First-principles data

formula; symmetry; theory; E_f [eV/atom]
Au2LaSiZn; I-4m2, no. 119; PBEsol; -0.61
CaLa2NSb; P4/mmm, no. 123; PBEsol; -1.11
Zr2ZnIn; I4/mmm; PBEsol; -0.32
Hf2MgSn; P4/mmm, no. 123; WC; -0.20